r²SCAN predicts that GaAuCaO4 in R3m has a maximum on-site magnetic moment of 0.42 Bohr magnetons, a magnetisation μ_0M of 0.00 T, an unsigned degree of spin polarisation at E_F of 0.00 % and an energy gain of the FM state over the most stable alternative spin configuration of -11 meV per magnetic atom.
r2SCAN+U gives VCu4O4 in P2_1/m a maximum on-site magnetic moment of 1.47 Bohr magnetons, a magnetisation μ_0M of 0.00 T and an energy gain of the FM state over the most stable alternative spin configuration of -77 meV per magnetic atom.
r²SCAN gives V3BaNS4 in P1 a maximum on-site magnetic moment of 1.64 Bohr magnetons, a magnetisation μ_0M of 0.00 T and an unsigned degree of spin polarisation at E_F of 0.00 %.
HSE06 gives CsTlMnCl6 in F-43m a maximum on-site magnetic moment of 4.47 Bohr magnetons, a magnetisation μ_0M of 0.00 T and an energy gain of the FM state over the most stable alternative spin configuration of -30 meV per magnetic atom.
r²SCAN gives Zn2VHf in Imm2 a maximum on-site magnetic moment of 2.40 Bohr magnetons, a magnetisation μ_0M of 0.00 T, an unsigned degree of spin polarisation at E_F of 1 % and an energy gain of the FM state over the most stable alternative spin configuration of -72 meV per magnetic atom.
r2SCAN+U predicts that NiFeHfO5 in P21/c has a maximum on-site magnetic moment of 3.89 Bohr magnetons, a magnetisation μ_0M of 0.00 T and an energy gain of the FM state over the most stable alternative spin configuration of -104 meV per magnetic atom.
r2SCAN+rVV10 gives Nb2TaSe5 in R3m (remark: the magnetic order is undecided) a maximum on-site magnetic moment of 1.07 Bohr magnetons, a magnetisation μ_0M of 0.00 T, an unsigned degree of spin polarisation at E_F of 0.00 % and an energy gain of the FM state over the most stable alternative spin configuration of -1 meV per magnetic atom.
r²SCAN predicts that RuCu2O5 in P-1 has a maximum on-site magnetic moment of 1.12 Bohr magnetons, a magnetisation μ_0M of 0.01 T and an unsigned degree of spin polarisation at E_F of 14 %.
r2SCAN+rVV10 predicts that Ir2Pd2S5 in P1 has a maximum on-site magnetic moment of 0.34 Bohr magnetons, a magnetisation μ_0M of 0.00 T, an unsigned degree of spin polarisation at E_F of 0.00 % and an energy gain of the FM state over the most stable alternative spin configuration of -4 meV per magnetic atom.
r2SCAN+U predicts that Ti3MgLa4O12 in P-1 (remark: the magnetic order is undecided) has a maximum on-site magnetic moment of 0.65 Bohr magnetons, a magnetisation μ_0M of 0.09 T and an energy gain of the FM state over the most stable alternative spin configuration of 1 meV per magnetic atom.
r2SCANh gives WFe4Ba3Rb2O13 in P6_3mc (remark: the magnetic order is undecided) a maximum on-site magnetic moment of 3.88 Bohr magnetons, a magnetisation μ_0M of 0.00 T and an energy gain of the FM state over the most stable alternative spin configuration of -343 meV per magnetic atom.
r²SCAN gives Mn2SrGe in Pna2_1 a maximum on-site magnetic moment of 3.91 Bohr magnetons, a magnetisation μ_0M of 0.03 T, an unsigned degree of spin polarisation at E_F of 0.00 % and an energy gain of the FM state over the most stable alternative spin configuration of -171 meV per magnetic atom.
r²SCAN gives SnCoGe in P2_1 a maximum on-site magnetic moment of 1.09 Bohr magnetons, a magnetisation μ_0M of 0.01 T, an unsigned degree of spin polarisation at E_F of 58 % and an energy gain of the FM state over the most stable alternative spin configuration of -39 meV per magnetic atom.
r²SCAN gives Ag2HfIrO5 in Pm (remark: the magnetic order is undecided) a maximum on-site magnetic moment of 0.64 Bohr magnetons, a magnetisation μ_0M of 0.07 T and an unsigned degree of spin polarisation at E_F of 14 %.
r²SCAN gives MnY4N5 in Pmmm a maximum on-site magnetic moment of 2.47 Bohr magnetons, a magnetisation μ_0M of 0.03 T, an unsigned degree of spin polarisation at E_F of 46 % and an energy gain of the FM state over the most stable alternative spin configuration of -116 meV per magnetic atom.
r²SCAN predicts that Sc2Sr3O7 in I4/mmm (remark: the magnetic order is undecided) has a maximum on-site magnetic moment of 0.41 Bohr magnetons, a magnetisation μ_0M of 0.13 T, an unsigned degree of spin polarisation at E_F of 100 % and an energy gain of the FM state over the most stable alternative spin configuration of 4 meV per magnetic atom.